KBaAg₂Te₄ (space group #107), anion: Te / r²SCAN+rVV10 / energy of hydrolysis to H2Te: 0.50 eV per H₂O